Calculated properties

With DFT (r2SCAN), we obtain for BaAu2GaSi (space group P4/nmm) an average volume per atom of 21.9 Å^3/atom.
With DFT (r2SCAN), we obtain for VRh2Cu (space group Fm-3m) an average volume per atom of 13.0 Å^3/atom.